DFT results

When the open step along [11-2] on the (111) surface of cobalt in Fm-3m (vicinal model: unreconstructed (354), single-height steps, terrace width = 9.8 Å) is calculated with DFT (PBEsol), the lowering of the step energy by relaxation (per period) is 65 meV, the number of missing neighbours per period (within 2.94 Å, beyond the terraces') is 4, the step period is 4.24 Å and the step height is 2.00 Å.